Computed values

| compound | symmetry | case | theory | lowest optical phonon frequency at Γ (imaginary shown as negative) [cm^-1] |
|---|---|---|---|---|
| Mo3Rh2Pt | P-6m2 | at the lattice parameters of Mo3Rh2Ni | DFT (r2SCAN) | 74.29 |
| Al3PAsSb | C222 | - | DFT (PBEsol) | 70.06 |